crystal, case, functional, remark, initial-state ΔBE(O 1s) vs. the O mean in the defect-free film [eV], initial-state chemical shift of the O 1s XPS binding energy from the same atom's defect-free value [eV]
amorphous In-Ga-Zn oxide (In:Ga:Zn = 3:1:2), "O atom (bonded to 1 In and 3 Zn; 2.98 Å from the defect) at an O vacancy with one H 3.6 Å away (charge -1; as H on metal; the missing O was bonded to 3 In and 1 Ga; the metals nearest to the vacant site are Zn at 1.5 Å, Ga at 1.6 Å, In at 2.5 Å, Zn at 2.8 Å and Zn at 3.5 Å)", r2SCAN, "not checked against measurements; a learned potential made the glass; it may ionize in a larger cell; metals trap two of the electrons, and in HSE06 such forms are almost never as stable as charge +1; without the cell's charged background, about 0.2 eV higher per unit of positive charge; with the core hole its sign may differ", 0.17, 0.04